DFT results

SiO2 on Si(111), Si atom (bonded to 4 Si at 2.31 to 2.35 Å; 4.0 Å from the defect's centre; 4.2 Å into the Si from the interface) at a Si vacancy (charge 0; 0.9 Å into the Si from the interface) in a stack by HSE06 ΔSCF (remark: atoms' shifts narrowly missed their lab check; one small model of the interface; the frozen core made Si's shifts 12% too large in test molecules) → Si 2p core-level shift relative to the same atom in the defect-free structure -0.17 eV